We ran PET-OMat-S (machine-learned potential) on monoclinic Cd<sub>4</sub>HgTe<sub>5</sub> [Cm, No. 8] and found that its E<sub>form</sub> is -0.4 eV atom⁻¹. We ran LDA on tetragonal Mg<sub>2</sub>Rh<sub>5</sub>AlB<sub>2</sub> [P4/mbm, No. 127] (remark: doubtful: it includes the strain energy of another functional's geometry) and found that its E<sub>form</sub> is -0.7 eV atom⁻¹. We ran r²SCAN+rVV10 on MnPdNiGa [I-4m2] and found that its E<sub>form</sub> is -0.5 eV atom⁻¹. When Ru5PdGa6 [Immm] is calculated with vdW-DF3-opt1 (remark: doubtful: it includes the strain energy of another functional's geometry), the E<sub>form</sub> is -0.3 eV atom⁻¹.